Calculated properties

With DFT (r2SCAN), we obtain for BaAg10Ga2 in Fmmm a barium 5d density of states at the Fermi energy per eV per barium atom of 0.50, a silver 4d density of states at the Fermi energy per eV per silver atom of 0.039, a gallium 4s density of states at the Fermi energy per eV per gallium atom of 0.076 and a gallium 4p density of states at the Fermi energy per eV per gallium atom of 0.39. Calculations on BaPd2In2 in I4/mmm with DFT (r2SCAN) yield a barium 5d density of states at the Fermi energy per eV per barium atom of 0.49, a palladium 4d density of states at the Fermi energy per eV per palladium atom of 0.18, an indium 5s density of states at the Fermi energy per eV per indium atom of 0.048 and an indium 5p density of states at the Fermi energy per eV per indium atom of 0.62. Calculations on ScZr in Pmmn with DFT (r2SCAN) yield a scandium 3d density of states at the Fermi energy per eV per scandium atom of 1.16 and a zirconium 4d density of states at the Fermi energy per eV per zirconium atom of 1.18. With DFT (r2SCAN), we obtain for ZnIn4Ga in I422 a zinc 3d density of states at the Fermi energy per eV per zinc atom of 0.011, an indium 5s density of states at the Fermi energy per eV per indium atom of 0.13, an indium 5p density of states at the Fermi energy per eV per indium atom of 0.32, a gallium 4s density of states at the Fermi energy per eV per gallium atom of 0.11 and a gallium 4p density of states at the Fermi energy per eV per gallium atom of 0.30. With r2SCAN+rVV10, we obtain for Y2ZnBi4 in P-4m2 an yttrium 4d density of states at the Fermi energy per eV per yttrium atom of 0.22, a zinc 3d density of states at the Fermi energy per eV per zinc atom of 0.006, a bismuth 6s density of states at the Fermi energy per eV per bismuth atom of 0.022 and a bismuth 6p density of states at the Fermi energy per eV per bismuth atom of 0.29. With DFT (r2SCAN), we obtain for Y3Mg2Pt3 in P63/mcm an yttrium 4d density of states at the Fermi energy per eV per yttrium atom of 0.98 and a platinum 5d density of states at the Fermi energy per eV per platinum atom of 0.14. With DFT (r2SCAN), we obtain for TiNiIrZn in F-43m a titanium 3d density of states at the Fermi energy per eV per titanium atom of 0.78, a nickel 3d density of states at the Fermi energy per eV per nickel atom of 0.92, an iridium 5d density of states at the Fermi energy per eV per iridium atom of 0.45 and a zinc 3d density of states at the Fermi energy per eV per zinc atom of 0.013. With DFT (r2SCAN), we obtain for NiCu in Cmmm a nickel 3d density of states at the Fermi energy per eV per nickel atom of 0.93 and a copper 3d density of states at the Fermi energy per eV per copper atom of 0.11. With DFT (r2SCAN), we obtain for Sr2RhIr3Sb4 in P-4m2 a strontium 4d density of states at the Fermi energy per eV per strontium atom of 0.32, a rhodium 4d density of states at the Fermi energy per eV per rhodium atom of 0.63, an iridium 5d density of states at the Fermi energy per eV per iridium atom of 0.45, an antimony 5s density of states at the Fermi energy per eV per antimony atom of 0.020 and an antimony 5p density of states at the Fermi energy per eV per antimony atom of 0.30. With DFT (r2SCAN), we obtain for ScMnGa5 in P4/mmm a scandium 3d density of states at the Fermi energy per eV per scandium atom of 0.44, a manganese 3d density of states at the Fermi energy per eV per manganese atom of 0.73, a gallium 4s density of states at the Fermi energy per eV per gallium atom of 0.038 and a gallium 4p density of states at the Fermi energy per eV per gallium atom of 0.20. Calculations on Hf2CuGa in Amm2 with DFT (r2SCAN) yield a hafnium 5d density of states at the Fermi energy per eV per hafnium atom of 1.12, a copper 3d density of states at the Fermi energy per eV per copper atom of 0.19, a gallium 4s density of states at the Fermi energy per eV per gallium atom of 0.021 and a gallium 4p density of states at the Fermi energy per eV per gallium atom of 0.27. With DFT (r2SCAN), we obtain for HfZrAl2 in Amm2 a hafnium 5d density of states at the Fermi energy per eV per hafnium atom of 0.83, a zirconium 4d density of states at the Fermi energy per eV per zirconium atom of 0.89 and an aluminum 3p density of states at the Fermi energy per eV per aluminum atom of 0.16. Calculations on Sc4SiSeS2 in P2/m with DFT (r2SCAN) yield a scandium 3d density of states at the Fermi energy per eV per scandium atom of 0.60, a silicon 3p density of states at the Fermi energy per eV per silicon atom of 0.10, a selenium 4p density of states at the Fermi energy per eV per selenium atom of 0.064 and a sulfur 3p density of states at the Fermi energy per eV per sulfur atom of 0.052. With DFT (r2SCAN), we obtain for Ni2CuIn in Pmmn a nickel 3d density of states at the Fermi energy per eV per nickel atom of 0.55, a copper 3d density of states at the Fermi energy per eV per copper atom of 0.12, an indium 5s density of states at the Fermi energy per eV per indium atom of 0.053 and an indium 5p density of states at the Fermi energy per eV per indium atom of 0.30. Calculations on BaLa2Co3O9 in Cm with r2SCAN+U yield a barium 5d density of states at the Fermi energy per eV per barium atom of 0.001, a lanthanum 5d density of states at the Fermi energy per eV per lanthanum atom of 0.002, a lanthanum 4f density of states at the Fermi energy per eV per lanthanum atom of 0.001, a cobalt 3d density of states at the Fermi energy per eV per cobalt atom of 0.11 and an oxygen 2p density of states at the Fermi energy per eV per oxygen atom of 0.074. With DFT (r2SCAN), we obtain for Li2Ca7TlN2 in Cmmm a calcium 3d density of states at the Fermi energy per eV per calcium atom of 0.39, a thallium 6s density of states at the Fermi energy per eV per thallium atom of 0.017, a thallium 6p density of states at the Fermi energy per eV per thallium atom of 1.15 and a nitrogen 2p density of states at the Fermi energy per eV per nitrogen atom of 0.072.